{"formula": "BaTe(100)/KInTe₂(110) heterointerface", "xc": "r2SCAN+rVV10 with HSE06 band edges", "valence band offset Ev(BaTe) − Ev(KInTe₂) [eV]": -0.561, "conduction band offset Ec(BaTe) − Ec(KInTe₂) [eV]": -0.127}
{"formula": "Ba3Cd2As2F4", "sg": "I4/mmm", "xc": "hybrid DFT (HSE06)", "hole Fermi surface complexity factor (HSE06)": 2.8, "mh* in the lightest direction (HSE06) [mₑ]": 0.36, "smallest HSE06 direct gap between the top two valence bands near the band edge [eV]": 0.19, "assured HSE06 complexity factor for holes": 2.8, "assured valence-band density of states effective mass at the HSE06 level [mₑ]": 1.08}
{"formula": "In₀.₃₁₂₅Ga₀.₆₈₇₅As₀.₈₁₂₅Sb₀.₁₈₇₅–Al₀.₆₂₅Ga₀.₃₇₅As₀.₅₆₂₅Sb₀.₄₃₇₅ heterointerface, (001) orientation, at the in-plane lattice constant of InP", "xc": "HSE06 with spin–orbit coupling", "conduction band offset Ec(Al₀.₆₂₅Ga₀.₃₇₅As₀.₅₆₂₅Sb₀.₄₃₇₅) − Ec(In₀.₃₁₂₅Ga₀.₆₈₇₅As₀.₈₁₂₅Sb₀.₁₈₇₅) [eV]": 0.896, "valence band offset Ev(In₀.₃₁₂₅Ga₀.₆₈₇₅As₀.₈₁₂₅Sb₀.₁₈₇₅) − Ev(Al₀.₆₂₅Ga₀.₃₇₅As₀.₅₆₂₅Sb₀.₄₃₇₅) [eV]": 0.133, "calculated energy gap of In₀.₃₁₂₅Ga₀.₆₈₇₅As₀.₈₁₂₅Sb₀.₁₈₇₅ [eV]": 0.513, "calculated energy gap of Al₀.₆₂₅Ga₀.₃₇₅As₀.₅₆₂₅Sb₀.₄₃₇₅ [eV]": 1.54}
{"formula": "yttrium scandium aluminum oxide Y₂ScAlO₆", "sg": "P4₂", "xc": "DFT (r2SCAN)", "cell volume per atom [Å³/atom]": 11.3}
{"formula": "ordered Ba₀.₇₅Sr₀.₂₅O(100)", "sg": "Pm3̄m", "xc": "DFT (r2SCAN)", "γ_surf [J/m^2]": 0.41}
{"formula": "monolayer PtSeS stacked on monolayer WTe₂", "xc": "r2SCAN+rVV10", "remark": "unreliable, as it has next to no gap", "interlayer adhesion energy [meV/Å²]": 16.4, "interlayer distance [angstrom]": 3.56, "interfacial dipole step ΔV [eV]": 0.282}
{"formula": "Si(100)/Bi₄Ge₃O₁₂(100), lattice match 2", "xc": "r2SCAN+rVV10", "interface separation energy [J/m^2]": 1.73, "minimum distance across the interface d_min [angstrom]": 1.62, "interface dipole barrier [eV]": -0.756}
{"formula": "radium neodymium iron oxide RaNdFe₂O₅", "sg": "P4/mmm", "xc": "DFT (r2SCAN)", "epitaxial strain on iron (001) at the optimal symmetry-conserving lattice match [%]": 1.8, "smallest commensurate supercell area on Fe(001) with at most 2% strain [Å²]": 16, "misfit strain for the best simple symmetry-preserving match to Fe(001) [%]": 1.8, "lattice mismatch strain with Fe(001) at the best simple match [%]": 1.8}
{"formula": "Nb(110)/AlN(112̄0) interface, lattice match 2", "xc": "r2SCAN+rVV10 with HSE06 band edges", "remark": "this method failed a lab check: a barrier's change between two metals on one substrate", "n-type Schottky barrier [eV]": 2.30, "p-type Schottky barrier [eV]": 3.34}
{"formula": "MgSiN₂(120)/SnO₂(100), lattice match 3", "xc": "r2SCAN+rVV10", "interface separation energy [J/m^2]": 2.69, "minimum distance across the interface d_min [angstrom]": 1.66, "interface dipole barrier [eV]": -1.75}
{"formula": "RuAl(110)/1L Sb₂Te₃", "xc": "r2SCAN+rVV10", "remark": "the sheet didn't stay whole", "unrelaxed work of separation W_sep [J/m^2]": 1.81, "interlayer distance [angstrom]": 2.40, "work function Φ of the contact [eV]": 4.83, "vacuum level with the sheet relative to that without it [eV]": -0.320}
{"formula": "Fm-3m TiN(100) on Fm-3m NaF(100), fit 2", "xc": "r2SCAN+rVV10", "minimum distance across the interface d_min [angstrom]": 2.61, "interface dipole barrier [eV]": 0.873}
{"formula": "Ti(0001)/orthorhombic perovskite-structured LaScO₃(001) interface", "xc": "r2SCAN+rVV10", "interfacial distance [angstrom]": 1.25}
{"formula": "F-43m ZnS(100) on I-42d CaGeN2(001)", "xc": "r2SCAN+rVV10", "interface separation energy [J/m^2]": 2.70, "minimum distance across the interface d_min [angstrom]": 1.97, "interface dipole barrier [eV]": 3.06}
{"formula": "Fm-3m LiF(100) on Pnma BeAl2O4(100)", "xc": "r2SCAN+rVV10", "interface separation energy [J/m^2]": 1.40, "minimum distance across the interface d_min [angstrom]": 1.77, "interface dipole barrier [eV]": -1.30}
{"formula": "SrHfO₃(010)/ZnAl₂O₄(100), lattice match 2", "xc": "r2SCAN+rVV10", "minimum distance across the interface d_min [angstrom]": 1.80, "interface dipole barrier [eV]": -0.986}